DFT (r2SCAN) predicts that orthorhombic InMnKF₆ (Imma, no. 74) has a maximum spin magnetic moment on a single atom of 4.610 μ_B.
DFT-PBEsol predicts that CrFeHgZn (P4mm) (at 8 GPa) (remark: not the ground state) has a net spin moment of 1.30 μB per atom.